| Compound | Space group | Functional | Computed band gap [eV] |
|---|---|---|---|
| KBaPtAs | Pnma | DFT-HSE06 | 0.00 |
| Pd₂NiK₃F₉ | P3̄m1 | r²SCAN+U | 2.15 |
| LiNa₅ | P6̄2m | DFT-r2SCAN | 0.00 |
| NaRb₅Se₃ | Amm2 | DFT-HSE06 | 2.59 |
| Tl3AlF6 | C2/m | DFT-HSE06 | 4.77 |
| Co₂TaB₄ | P4₂/mmc | DFT-r2SCAN | 0.00 |
| TiNi₂S₃ | P3̄m1 | r²SCAN+rVV10 | 0.00 |
| B3O4F | Pna21 | QSGW | 13.76 |